Q: What does LAK give for monoclinic Cs4Sb2O5 [Cm]?
A: The reciprocal of the direction-averaged inverse hole effective mass is 1.899 m0.

Task: estimate the HISS result for a neutral antimony-on-arsenic antisite (site 3 of 3) in orthorhombic Ga7As5Sb2 [Imm2] (28-atom simulation cell).
Answer: computed largest gap near EF 1.060 eV and computed E_LUMO − E_HOMO 1.060 eV

Q: What does r2SCAN+SOC give for the (11-20) surface of LaYBi2 [R-3m] (11.3 Å film)?
A: The WF is 3.52 eV.

Task: estimate the HSE result for orthorhombic W2Ru2CuNi3 [Fmmm].
Answer: B0 278 GPa

Task: estimate the GGA-PBEsol result for Zr3Fe2Cu [P4/mmm].
Answer: B0 156 GPa

Task: estimate the r2SCAN+rVV10 result for Pd substituting for Pt in PtZn3 [Pmmn] (1 in 8).
Answer: density of states within about 0.4 eV of the Fermi energy 0.258 states/eV per atom

Task: estimate the GGA-PBEsol result for Cd substituting for Ga (site 4 of 6) in Ga6N3P2As [Pm] (1 in 12).
Answer: density of states within about 0.4 eV of the Fermi energy 0.081 states/eV per atom

Task: estimate the HSE result for SrRuFeO6 [P312].
Answer: total magnetic moment per atom 0.67 Bohr magnetons per atom

Task: estimate the r²SCAN result for a gold substitutional on cobalt in tetragonal TiVMoCo [P4mm] (1/8 substitution).
Answer: lattice constant a 3.054 Å, cell parameter along the c axis 5.977 Å, avg. dopant–NN distance (14 neighbors) 2.860 Å and per-atom volume change ΔV/V0 1.825 %

Q: What does MACE-MPA-0 (machine-learned potential) give for Hf3V3Ag4 [Amm2]?
A: The B0 is 96 GPa.

Q: What does r²SCAN give for tetragonal MgZn2SnSe4 [I-42m]?
A: The highest zone-center phonon frequency of the computed cell is 293.3 cm⁻¹.

Q: What does HSE give for triclinic FrAgSnCl5F [P1]?
A: The E_form is -1.43 eV atom⁻¹.